First-principles data

Task: estimate the DFT-PBEsol result for Mg2AgGaSe4 (I-42m).
Answer: ΔE_f -0.81 eV per atom

Q: What does DFT-PBEsol give for Mg3RuPd2InGe2 (Amm2)?
A: The ΔE_f is -0.44 eV per atom.

Q: What does r2SCAN+D3(BJ) give for ordered Cd0.25Hg0.75S0.5Te0.25Se0.25 (Amm2) (remark: doubtful: it includes the strain energy of another functional's geometry)?
A: The ΔE_f is -0.31 eV per atom.

Task: estimate the DFT-PBEsol result for La4Zr3ScBi2Sb2 (C2).
Answer: ΔE_f -0.74 eV per atom

Task: estimate the DFT (LDA) result for MgSrBaS2I2 (I4mm).
Answer: ΔE_f -2.01 eV per atom

Q: What does DFT-PBEsol give for Mg4PdBi (C2/c)?
A: The ΔE_f is -0.34 eV per atom.

Task: estimate the DFT-PBEsol result for Al4Zr3O12 (R-3).
Answer: ΔE_f -3.18 eV per atom

Q: What does PET-OMat-S (machine-learned potential) give for Ir2TaZr5 (P-4m2)?
A: The ΔE_f is -0.44 eV per atom.

Task: estimate the DFT-r2SCAN result for Pd2SrP4 (I4/mmm).
Answer: ΔE_f -0.71 eV per atom

Q: What does DFT-PBEsol give for CuPtW (P4/nmm)?
A: The ΔE_f is -0.17 eV per atom.

Q: What does optPBE-vdW give for Ni2MoSi3 (Pmc21)?
A: The ΔE_f is -0.39 eV per atom.

Q: What does DFT-PBEsol give for NiSr4S6 (R-3c)?
A: The ΔE_f is -1.56 eV per atom.

Task: estimate the DFT-r2SCAN result for W2MgCaO8 (I-4).
Answer: ΔE_f -2.69 eV per atom

Q: What does DFT-HSE06 give for SnCd2Se3S (P1)?
A: The ΔE_f is -0.59 eV per atom.

Q: What does DFT (LDA) give for InPd4Sb3 (Imm2) (remark: doubtful: it includes the strain energy of another functional's geometry)?
A: The ΔE_f is -0.40 eV per atom.

Task: estimate the vdW-DF2 result for CoFeTaTi (F-43m) (remark: doubtful: it includes the strain energy of another functional's geometry).
Answer: ΔE_f -0.22 eV per atom

Q: What does DFT-PBEsol give for lithium yttrium tetrafluoride (LiYF4) (I41/a)?
A: The ΔE_f is -3.80 eV per atom.

Task: estimate the r2SCAN+D3(BJ)-ATM result for VK2Br6 (Fm-3m).
Answer: ΔE_f -1.60 eV per atom

Q: What does BEEF-vdW give for RhTi2N (R-3m) (remark: doubtful: it includes the strain energy of another functional's geometry)?
A: The ΔE_f is -1.13 eV per atom.

Q: What does DFT-HSE06 give for ZnSc4 (I4/mmm) (remark: doubtful: it includes the strain energy of another functional's geometry)?
A: The ΔE_f is -0.13 eV per atom.

Task: estimate the DFT-PBEsol result for Ba2Sr6Au (Fm-3m).
Answer: ΔE_f -0.18 eV per atom

Task: estimate the DFT-PBEsol result for Nb8NiPt3 (I4mm).
Answer: ΔE_f -0.32 eV per atom

Q: What does DFT-PBEsol give for ordered Zr0.5Ti0.5As (R3m)?
A: The ΔE_f is -1.03 eV per atom.

Q: What does DFT-PBEsol give for ordered Sr0.25Ca0.75Au2Al (Imm2)?
A: The ΔE_f is -0.65 eV per atom.

Task: estimate the r2SCAN+rVV10 result for ZrInTlBr6 (R3).
Answer: ΔE_f -1.51 eV per atom

Task: estimate the r2SCAN+SOC result for Ta4WC5 (I4/mmm) (remark: doubtful: it includes the strain energy of another functional's geometry).
Answer: ΔE_f -0.53 eV per atom

Q: What does rVV10 give for Pt2PdCoSe6 (R-3) (remark: doubtful: it includes the strain energy of another functional's geometry)?
A: The ΔE_f is -0.22 eV per atom.

Task: estimate the PET-OMat-S+D3(BJ) (machine-learned potential) result for Cs2AgAuCl2Br4 (I4/mmm).
Answer: ΔE_f -1.22 eV per atom

Task: estimate the PET-OMat-S (machine-learned potential) result for PtSeTe (P-3m1) (remark: doubtful: it includes the strain energy of another functional's geometry).
Answer: ΔE_f -0.38 eV per atom

Task: estimate the PBEsol+SOC result for RhTa (Pmma).
Answer: ΔE_f -0.48 eV per atom

Q: What does MACE-MPA-0 (machine-learned potential) give for NiPtSi (P4/nmm)?
A: The ΔE_f is -0.62 eV per atom.

Q: What does LAK give for V3NbO10 (Pm) (remark: doubtful: it includes the strain energy of another functional's geometry)?
A: The ΔE_f is -2.65 eV per atom.